| compound | symmetry | case | theory | mean outward relaxation of the nearest neighbours around the defect [Å] | greatest distance moved by any host atom [Å] |
|---|---|---|---|---|---|
| rhombohedral Al5 Mo1 | R-3c | neutral Mo-on-Al antisite defect (next to 10 Al and 2 Mo), supercell of 48 atoms | r2SCAN | -0.024 | 0.123 |
| rhombohedral S1 Se1 Zn2 | R3m | neutral vacant Zn site (next to 1 S and 3 Se), supercell of 28 atoms | r2SCAN | -0.128 | 0.164 |
| tetragonal potassium palladium(II) chloride | P4/mmm | neutral vacant K site, supercell of 28 atoms | r2SCAN | 0.059 | 0.151 |
| AlInN2 | R3m | neutral Al-on-In antisite, 28-atom cell | PBEsol | -0.203 | 0.224 |
| trigonal Au2 Li1 | P-3m1 | neutral vacant Li site, biaxially strained by +1.2% in the (0001) plane ({111} in cubic notation), cell of 27 atoms | PBEsol | -0.043 | 0.099 |
| NaCuAs | P63/mmc | neutral Cu-on-Na antisite, 24-atom cell | PBE | -0.002 | 0.364 |
| tetragonal dicobalt phosphide | I4/mmm | neutral vacant P site, 24-atom simulation cell, +1.5% equibiaxial strain parallel to (001) | PBEsol | -0.059 | 0.059 |
| triclinic Al3 As4 In2 Sb1 | P1 | neutral vacant Al site (site 1 of 3), supercell of 30 atoms | PBE | -0.493 | 2.186 |